DFT (r2SCAN) predicts that the (110) surface of LuBi3Ta12O36 [Cm] has a surface energy of 1.17 J/m².